DFT results

1. clean InN(0001)-2×2 with In adatoms, neutral C atom on N's site, 1.30 nm² cell: RPBE//r2SCAN+rVV10 (remark: r2SCAN+rVV10 missed its lab check; its electronic state is in doubt; the polar slab has an unscreened field) segregation energy from the sixth atomic layer to the second atomic layer, negative if favourable -0.70 eV, ΔE_seg (L6 → L4), <0 favourable -0.23 eV
2. 2×2 Ga adatom structure of clean GaN(0001), neutral P atom on N's site, 1.05 nm² cell: r2SCAN+rVV10 (remark: this method missed its lab check) segregation energy from the sixth atomic layer to the second atomic layer, negative if favourable -1.31 eV